{"compound": "TaNbN₂", "space_group": "No. 123", "method": "DFT (PBEsol)", "cell parameter a [Å]": 3.092, "unit cell dimension c [Å]": 4.378, "volumetric mass density [g cm⁻³]": 11.97, "average nearest-neighbor distance ⟨dNN⟩ [Å]": 2.186}
{"compound": "Sn2GeSeTe2", "space_group": "P-3m1", "system": "+1.6% biaxial strain in the (0001) plane", "method": "DFT (PBEsol)", "cell parameter a [Å]": 4.322, "unit cell dimension c [Å]": 10.35, "volumetric mass density [g cm⁻³]": 6.387, "average nearest-neighbor distance ⟨dNN⟩ [Å]": 2.987, "min. Ge–1NN distance [Å]": 2.985, "distance from Ge to its farthest first-shell neighbor [Å]": 2.985}
{"compound": "cubic double perovskite Sr₂ZnMoO₆", "method": "LDA (VWN)", "remark": "doubtful", "harmonic average of the effective mass of holes over crystal directions [mₑ]": 0.711}
{"compound": "HfNbGe₂O₈", "space_group": "No. 119", "method": "r2SCAN meta-GGA", "remark": "doubtful: it includes the strain energy of another functional's geometry", "formation energy per atom [eV per atom]": -2.5}
{"compound": "Al₃InP₄", "space_group": "No. 215", "system": "P4̄2m ordering", "method": "GFN1-xTB (tight binding)", "ΔE relative to the P4̄3m configuration [meV/atom]": -0.003}
{"compound": "Cd3Se2Te", "space_group": "P3m1", "system": "+2.4% shear strain between [1-100] and [11-20]", "method": "DFT (PBE)", "average nearest-neighbor distance ⟨dNN⟩ [Å]": 2.711, "min. Te–1NN distance [Å]": 2.815, "distance from Te to its farthest first-shell neighbor [Å]": 2.867}
{"compound": "TaNbO5", "space_group": "P1", "system": "P1 order with 33% unlike pairs", "method": "MACE-MPA-0 (machine-learned potential)", "V/N [Å3/atom]": 14}
{"compound": "SiGe", "space_group": "P-6m2", "method": "DFT (PBE)", "calculated band-gap energy [eV]": 0.1, "observed": "Si0.5Ge0.5 (alloy, amorphous): optical gap 1.45 eV (film, hydrogenated a-Si,Ge:H, about 50 at.% Ge, glow discharge, Tauc plot)"}
{"compound": "Pt3IrGe2Si2", "space_group": "Pm", "method": "PET-OMat-S (machine-learned potential)", "remark": "without LO-TO splitting", "highest phonon wavenumber at q = 0 (without LO–TO splitting) [cm^-1]": 385}
{"compound": "MoH", "space_group": "No. 131", "system": "fixed TiH cell", "method": "DFT-LDA", "mean density of states in a window of roughly ±0.2 eV centred on EF [states/eV per atom]": 0.665, "average Fermi velocity [10⁵ m/s]": 4.404}
{"compound": "B2 cobalt monoaluminide", "space_group": "No. 221", "method": "SevenNet-0 (machine-learned potential)", "V/N [Å3/atom]": 12}
{"compound": "NaCdP", "space_group": "No. 186", "method": "BLYP", "remark": "doubtful: the gap is so narrow that the bands may be crossed or inverted", "calculated smallest direct gap [eV]": 0.043}
{"compound": "Sn₂STe", "system": "two-dimensional crystal, both in-plane lattice constants changed by +1%", "method": "LAK", "IP [eV]": 4.2}
{"compound": "lithium bismuthate (LiBiO₃)", "space_group": "No. 148", "method": "DFT-LDA", "remark": "doubtful: it includes the strain energy of another functional's geometry", "formation energy per atom [eV per atom]": -1.5}
{"compound": "Ba2RuNbO6", "space_group": "P4/mmm", "system": "+1% uniaxial strain along [110]", "method": "HSE03", "maximum site-projected spin moment [μ_B]": 0.836}
{"compound": "Sr₂ZrGeO₆", "space_group": "No. 225", "method": "revPBE", "calculated smallest direct gap [eV]": 3.993}